Simulation summary

Calculations on a neutral K monovacancy in monoclinic AuNa3K2O4 (#12) (30-atom simulation cell, with respect to the elemental phases) with r2SCAN+D3(BJ)-ATM yield an E_form of 2.64 eV.